Simulation summary

Crystal; Space group; Case; Functional; Remark; Result
GaBiN; R3̄m; -; LDA; -; electronic density of states near the Fermi level (within about 0.2 eV) 0.213 states/eV per atom
ordered ScTa₀.₅Nb₀.₅O₄; Pnc2; -; r2SCAN; -; electron band mass 1.58 m₀
Pb4Sn3Se2Te5; R3m; -; PBEsol; -; volume 30.9 Å³ per atom
CdZn7; Fm-3m; -; GAM; -; lowest zone-center optical phonon frequency (negative if imaginary) 77.13 cm^-1
Sc4Ir2Mg; R-3m; -; PBEsol; -; E_form -0.63 eV per atom
W2MoCo2Si4; P3m1; -; optB86b-vdW; doubtful: it includes the strain energy of another functional's geometry; E_form -0.02 eV per atom
Sr2SnO4; P21/c; -; HSE06; -; E_form -2.37 eV per atom
Ti2RuCoSb2; R3m; -; HSE06; doubtful: it includes the strain energy of another functional's geometry; E_form -0.59 eV per atom
InAlB2P4; P3m1; -; HSE06; -; calculated Eg 0.46 eV
CaOsPtSi₂; I4̄m2; -; SevenNet-l3i5 (machine-learned potential); -; E_form -0.72 eV per atom
CdGa₄S₇; C2/c; -; mBJ; -; calculated Eg 2.30 eV
InPS₂Se₂; P1; -; PBEsol; -; volume 25.6 Å³ per atom
NpGa₂; Fd3̄m; -; r2SCAN; doubtful; "G_Hill 46.80 GPa; aggregate Young's modulus Y (VRH) 117.6 GPa; single-crystal elastic constant C11 156.8 GPa; single-crystal elastic constant C12 42.45 GPa; single-crystal elastic constant C44 40.94 GPa; Poisson's ratio (Hill) 0.257"
ordered LaAuAl₀.₅In₀.₅Ga₂; Pmm2; -; HSE06; -; electronic density of states near the Fermi level (within about 0.2 eV) 0.209 states/eV per atom
VSe2; P63mc; -; r²SCAN+D3(BJ); -; calculated Eg 0.19 eV
Sc₂SnSb; Cmcm; -; PBEsol; -; Debye characteristic temperature from elastic data 285.3 K
NiAg₄Al₅; P3m1; -; PBEsol; -; volume 15.5 Å³ per atom
C₁₁H₁₅AuCl₂N₂O₂; P1; -; r²SCAN+D3(BJ); doubtful; electron band mass 4.42 m₀
In₂CF₂; R3̄m; -; rev-vdW-DF2; -; E_form -0.81 eV per atom
Y₃Sc₃Al₂N₈; R3m; -; HSE06; -; calculated Eg (direct) 1.863 eV
ordered Mg₀.₄Zn₀.₆O; Imm2; ε_biax = -1.5% in the (001) plane; rigid-ion Morse (force field); -; volume 11.8 Å³ per atom
CI₃F; Pnma; -; r²SCAN+D3(BJ); doubtful; electron band mass 1.95 m₀
CsKMg₂BiSb; Aem2; -; HSE06; -; "D_calc 4.232 g cm⁻³; nearest-neighbor distance averaged over all atoms 3.209 Å; lattice parameter a 9.830 Å; b 9.829 Å; lattice constant c 17.91 Å; average distance from the Cs site to its first coordination shell 4.054 Å"
Y3Pd2Cd; P4/mmm; -; SG4; -; volume 22.2 Å³ per atom
MnRuZnGa; F-43m; spins up-up-down-down; r2SCAN; -; net spin moment 0.00 μB/atom
BaPb2Hf3O9; Cmmm; -; BEEF-vdW; -; calculated Eg 3.14 eV
VZnGa₂; I4̄m2; uniaxially strained by +2.4% along [001]; vdW-DF3-opt2; -; volume 14.5 Å³ per atom
BaSrCa₂P₂O; I4mm; -; PBEsol; -; electron band mass 0.21 m₀
CsRb2CdF5; Immm; -2.25% biaxial strain in the (100) plane, other dimensions held; r2SCAN; -; electron band mass 0.49 m₀
Zr2CoAs2; P63/mmc; -; PBEsol; -; Debye characteristic temperature from elastic data 396.4 K
ordered In₀.₅Ga₀.₅Al₄As₂Bi₃; Pm; -; WC; -; volume 28.6 Å³ per atom
Fe₇InN₂; P4/mmm; -; PET-OMat-S (machine-learned potential); -; volume 11.3 Å³ per atom